{"compound": "σ-Ta2Al", "system": "-1.2% isotropic strain within the (001) plane", "method": "SevenNet-0 (machine-learned potential)", "volume [Å³ per atom]": 17.1}
{"compound": "Nb3CrAl2C2", "space_group": "P3m1", "method": "PBEsol", "volume [Å³ per atom]": 13.5}
{"compound": "Ti5Al11", "space_group": "P4mm", "system": "[110] axis strained by +3.6%, remaining dimensions unchanged", "method": "SCAN", "density of states within about 0.4 eV of the Fermi level [states/eV per atom]": 0.455}
{"compound": "Ta2V", "space_group": "I4/mmm", "method": "HSE12", "elastic Debye temperature [K]": 192.2}